r2SCAN meta-GGA gives Al2 Hf1 Rh3 in P4/mmm a size of the Al NMR quadrupolar coupling C$_Q$ of 1.04 MHz and a highest Al NQR frequency of 0.313 MHz.